First-principles data

Calculations on tetragonal RbAuO in I4/mmm, No. 139 with r²SCAN yield a volume of 24.1 Å³ per atom.